DFT results

At the transition-state theory on r2SCAN+rVV10 level, the reaction O-H* + HfCp(OMe)3 → O-Hf(OMe)3* + CpH (HfCp(OMe)3 = (cyclopentadienyl)trimethoxohafnium) at a full inhibitor layer of aniline (bound by aniline + OH* → C6H6N* + H2O; 4.2 per nm²) on amorphous HfO₂ with 6.7 OH/nm² (1.19 nm² cell, gas at 10 Pa) (remark: not checked against measurements; from a constrained structure, not a true saddle; one patch of a glass that a learned potential made; the final products' energy is unknown; with estimated vibrations) shows a log10 of the net rate per site in s⁻¹ at 150 °C, for this reaction in the absence of competing ones of -43.0, a log10 of the net rate per site in s⁻¹ at 250 °C, for this reaction in the absence of competing ones of -36.2 and a log10 of the net rate per site in s⁻¹ at 350 °C, for this reaction in the absence of competing ones of -31.5.